Simulation summary

Q: What does LC-ωPBE-D3(BJ)/SMD//B3LYP-D4 give for HF-mediated Si–N bond cleavage in the Si(NH2)2F-NHSiH3 cluster model of SiN_x in water (3 further explicit waters, etchant at 1 mol/L, associative path) (remark: this method missed its lab check; probably overstates the barrier, as another protonated group would leave first; another path, with a much lower barrier, may be taken instead; ωB97M-V's Si-N barriers are far below those from measured etch rates)?
A: The activation free energy at 25 °C (largest rise from the reactants or any earlier minimum) is 58.8 kJ mol⁻¹ and the common logarithm of the transition-state theory (TST) rate per bond per second in 1 molar etchant at 25 °C is 2.5.

Task: estimate the ωB97M-V/C-PCM//B3LYP-D4 result for the rupture of the Si–N linkage of Si(OH)3-N(SiH3)2, a molecular model of silicon nitride, by HF together with H3PO4 in aqueous medium (3 further explicit waters, etchant at 1 mol/L, its parts already together, an alternative to the lowest path found, associative path) (remark: this method missed its lab check; ωB97M-V's Si-N barriers are far below those from measured etch rates).
Answer: activation free energy at 25 °C (largest rise from the reactants or any earlier minimum) 66.8 kJ mol⁻¹

Task: estimate the r2SCAN-D4/SMD//B3LYP-D4 result for the aqueous-phase reaction of H2O with the hydrogen-terminated Si10 cage that cleaves the SiH2-Si bond at an edge site representing the (100) surface (3 further explicit waters, in pure water, an alternative to the lowest path found, associative path) (remark: this method missed its lab check; rough, as a constrained structure stands in for a saddle).
Answer: activation free energy at 25 °C (largest rise from the reactants or any earlier minimum) 124.2 kJ mol⁻¹

Task: estimate the r2SCAN-D4/SMD//B3LYP-D4 result for H2O2-induced Ge–Ge bond oxidation in a GeH2F-GeH3 cluster modeling elemental Ge under aqueous conditions (3 further explicit waters, etchant at 1 mol/L, an alternative to the lowest path found, one-step oxidation) (remark: this method missed its lab check; ωB97M-V's barriers for Ge and SiGe are far above those from measured etch rates).
Answer: activation free energy at 25 °C (largest rise from the reactants or any earlier minimum) 90.5 kJ mol⁻¹